Simulation summary

## ordered AlP0.5Sb0.5 [R-3m]
SCAN+rVV10 results
calculated bandgap energy: 0.0 eV

## SrCuO6I [P312]
HISS results
calculated bandgap energy: 3.3 eV

## YZnNiGe2 [I-4m2], (100) face, 8.0-Å-thick slab
r2SCAN meta-GGA results
calculated bandgap energy: 0.0 eV

## HfRuGa [P-62m], (10-10) surface, 6.1 Å film
DFT (PBEsol) results
calculated bandgap energy: 0.0 eV

## CaPb2SnTeS3 [Pm]
r²SCAN0 results
calculated bandgap energy: 1.6 eV

## Y2Ga2Se [R-3m], (11-20) surface, 8.2 Å film
HSE06 hybrid DFT results
calculated bandgap energy: 0.0 eV

## RuNi4Al5 [C2/m]
WC results
calculated bandgap energy: 0.0 eV

## ordered AlP0.25As0.25Sb0.5 [P3m1], (11-20) face, 10.3-Å-thick slab
HISS results
calculated bandgap energy: 1.9 eV

## Ti2Pd2Ag, (100)-oriented film, film thickness ~15 Å, plane indexed on the ordered lattice, Au replacing the outermost Pd atoms
HISS results
calculated bandgap energy: 0.0 eV

## BaMgAu2Zn2 [P-3m1], (10-10) face, 11.7-Å-thick slab
HISS results
calculated bandgap energy: 0.0 eV

## Hf2CuGe [P21/m], (010) face, 3.7-Å-thick slab
r2SCAN meta-GGA results
calculated bandgap energy: 0.0 eV

## InGaTe2 [P3m1], sheet, 2 layers
HLE17 results
calculated bandgap energy: 1.2 eV